Simulation summary

Crystal & Symmetry & System & Theory & Result & measured \\
\hline
O$_{2}$Si & P3$_{1}$21, No. 152 & (0001) in-plane biaxial strain of +3.6% & DFT-LDA & lowest Γ-point phonon frequency excluding acoustic modes (imaginary reported as negative) 106.5 1/cm; relative permittivity ε$_{r}$ (electronic contribution, averaged over directions) 2.439; n$_{∞}$ (orientational average) 1.562; n$_{e}$ − n$_{o}$ -0.002 & unstrained O2Si (quartz, P3121): refractive index 1.553 (at 589.3 nm, 293 K), size of the birefringence 0.0091 (single crystal, at 589 nm, positive uniaxial); unstrained O2Si (α-quartz, P3121): electronic permittivity 2.4 \\
Bi$_{2}$O$_{2}$Se & I4/mmm, No. 139 & uniaxial [001] strain of -1.5% & PET-OMAD-S (machine-learned potential) & lowest Γ-point phonon frequency excluding acoustic modes (imaginary reported as negative) 56.60 1/cm & - \\
Ba$_{2}$P & R-3m, No. 166 & - & DFT-LDA & lowest Γ-point phonon frequency excluding acoustic modes (imaginary reported as negative) 74.73 1/cm & - \\
TiTa4NbC6 & P3m1 & - & PET-OMat-S (machine-learned potential) & lowest Γ-point phonon frequency excluding acoustic modes (imaginary reported as negative) 71.62 1/cm & - \\